Simulation summary

GeSi4C [P3m1], +2% biaxial strain in the (0001) plane | GFN1-xTB (tight binding) | cell volume per atom: 19.2 Å³/atom
Mg3P2 [P-3m1, No. 164] | PBEsol | low-frequency dielectric constant: 21.0
CaC2-type SrC2, +1.5% uniaxial deformation along [110] | PBEsol+D4 | lowest zone-center optical phonon frequency (negative if imaginary): 176.9 cm^-1
MgGeN2 [P3m1, No. 156], strained +4.5% in shear between [1-100] and [0001] | r2SCAN | E(ε) − E(0): 4.591 meV per atom | stress in shear: 2.747 GPa
Ta2Ru3Ni3 [Pmmm, No. 47] | LAK | density of states within about 0.2 eV of the Fermi energy: 0.823 states/eV per atom
Pb5Zr3Ti2O15 [Cm, No. 8], +2% uniaxial deformation along [100] | PBEsol | unit-cell parameter a: 17.58 angstrom | b: 5.700 angstrom | lattice parameter c: 7.136 angstrom | volumetric mass density: 8.000 g/cm^3 | nearest-neighbor distance averaged over all atoms: 2.051 angstrom | shortest Pb–X distance (X in the first shell): 2.409 angstrom
Ca2NBr [R-3m, No. 166], biaxially strained by +0.75% in the (0001) plane | PBEsol | perpendicular strain ε_⊥ along the (0001) normal: -0.392 %
Sr2ZrTiO6 [Amm2, No. 38] | WC | cell volume per atom: 13.0 Å³/atom
SrPbPI [Pmm2] | PBE | volumetric mass density: 4.138 g/cm^3 | nearest-neighbor distance averaged over all atoms: 2.908 angstrom | unit-cell parameter a: 4.336 angstrom | b: 4.973 angstrom | lattice parameter c: 8.426 angstrom | ⟨d_NN⟩ (Sr site, 4-fold coordination): 3.077 angstrom
FeCo2Pt [P2/m, No. 10] | PBE | total magnetic moment per atom: 1.61 μ_B/atom
YAuAs2 [P4/nmm, No. 129] | PBE | cell volume per atom: 20.6 Å³/atom
B2 PdMn [Pm-3m, No. 221], biaxially strained by +3% in the (110) plane | PBEsol | total magnetic moment per atom: 0.00 μ_B/atom
MnMoO4 [Cmmm, No. 65] | LDA | total magnetic moment per atom: 0.37 μ_B/atom
CuTaO3 [R-3c] | MACE-MPA-0 (machine-learned potential) | Hill shear modulus: 71.90 GPa | VRH Young's modulus: 193.2 GPa | elastic stiffness c11: 328.3 GPa | elastic stiffness c12: 165.2 GPa | elastic stiffness c13: 154.9 GPa | elastic stiffness c33: 259.2 GPa
Sr2Pd2In [C2/c, No. 15], uniaxial ε_[001] = +1.6%, ε_⊥ = 0 | PBE | density of states within about 0.2 eV of the Fermi energy: 0.448 states/eV per atom | E(ε) − E(0): 1.719 meV per atom | uniaxial tensile stress (negative in compression): 1.273 GPa
BaSrHf2O6 [Pmm2] | PBE | unit-cell parameter a: 4.179 angstrom | b: 8.358 angstrom | lattice parameter c: 4.179 angstrom | volumetric mass density: 7.710 g/cm^3 | nearest-neighbor distance averaged over all atoms: 2.252 angstrom | shortest Sr–X distance (X in the first shell): 2.907 angstrom